{"compound": "CaPd2Ge2", "space_group": "I4/mmm", "system": "Hf substituting for Ca, 1 in 5", "method": "r²SCAN", "ΔE_sub [eV]": 1.59}